(BrCl)(Cl2)(ICl3) (space group P1, #1) by rev-vdW-DF2 -> volume per atom 30 Å³/atom